polar Pca2₁ HfO2 containing Sr on 3.12% of cation sites together with compensating O-site vacancies on 1.56% of O sites, (001) film, in-plane biaxial strain +2%, a single quasi-random Hf31SrO63 configuration / r2SCAN+rVV10 / average Bader charge per Sr atom 1.59 e
V_O near the Al2O3/In0.5Ga0.5As(001) interface (As-terminated In0.5Ga0.5As), 1.8 Å into amorphous Al2O3 from interface 1, the upper As-terminated In0.5Ga0.5As(001) face against Al2O3 / HSE06 (remark: one site in one model; one charge is only metastable; the carrier is trapped on other atoms nearby; this method missed its lab check) / E(+1/0) − EV, with EV of In0.5Ga0.5As -0.30 eV
amorphous phase of In-Ga-Zn-O with 5:1:6 cation stoichiometry, In atom (bonded to 4 O and 1 H; to 5 O without the defect; 1.88 Å from the defect) at an O vacancy holding one H (charge -1; as H on metal; the missing O was bonded to 3 In and 1 Zn; nearest metals Zn at 1.7 Å, In at 1.9 Å, In at 2.7 Å, Zn at 3.1 Å and In at 3.2 Å) / LAK on r2SCAN geometries (remark: such values missed their lab check, which had only other elements; a learned potential made the glass; metals trap two of the electrons, and in HSE06 such forms are almost never as stable as charge +1) / quadrupole coupling constant C_Q of ¹¹⁵In 221 MHz
SiIOC(CH3)(CHC(CH3)(O))* → SiOC(CH3)(CHC(CH3)(O))* + I* on Co/Si-terminated CoSi2(110) / RPBE//rev-vdW-DF2 (remark: DFT didn't follow the whole path) / activation energy (Ea) relative to the adsorbed reactant state 0.38 eV
IrO2 in P4_2/mnm, no. 136, scandium impurity atoms dissolved, element-rich limits at μi = μi(pure element) or where a vacancy formation energy reaches zero, other compounds neglected / r²SCAN (remark: this method missed its lab check) / Ir-rich equilibrium activation enthalpy of diffusion via V_Ir, with its most stable site as the zero of energy 8.69 eV / equilibrium activation energy Q for diffusion via Ir vacancies in the O-rich limit, measured from its lowest-energy site 5.83 eV
Rh in Fm-3m, no. 225, Cu_Rh-N_i pair, 108-atom host supercell / RPBE on rescaled r2SCAN geometries (remark: not checked against measurements; only an order of magnitude, with no vibrational entropy) / log₁₀ Keq for the pairing reaction X + Y ⇌ XY at 100 °C (dilute limit, concentrations normalized per host atom) 3.3 / log₁₀ Keq for the pairing reaction X + Y ⇌ XY at 400 °C (dilute limit, concentrations normalized per host atom) 2.4
rearranged form of bare β-Ga2O3(010), then modified (O replaced by 2 Cl: 2.9 per nm²), recoil ejection of Cl from the surface, 5.041 eV Cl recoil perpendicular to and away from the surface, outermost site, 1 Cl–Ga surface bond, cell area 1.37 nm², 0 K, one run / r2SCAN molecular dynamics / Cl rise (t = 10.12 fs) 0.51 Å / Cl rise (t = 22.29 fs) 1.04 Å / Cl rise (t = 37.25 fs) 1.55 Å / Cl rise (t = 55.08 fs) 2.01 Å / Cl rise (t = 82.08 fs) 2.51 Å / Cl rise (t = 118.08 fs) 3.02 Å
HCOOH* → CHOH* + O* on acac-precovered Mo(321) (1.8 acac/nm²), 1.67 nm² cell, acac: acetylacetonate / harmonic transition-state theory on r2SCAN+rVV10//rev-vdW-DF2 (remark: the same calculation in rev-vdW-DF2 missed its lab check on clean surfaces' barriers; the layer has a lower arrangement that the search missed) / decadic logarithm of the forward rate coefficient in s⁻¹ at 200 °C 6.6 / decadic logarithm of the forward rate coefficient in s⁻¹ at 300 °C 7.7 / decadic logarithm of the forward rate coefficient in s⁻¹ at 400 °C 8.5 / log10 of the reverse rate coefficient in s⁻¹ per surface site at 300 °C, for unit coverages of the reacting species -3.1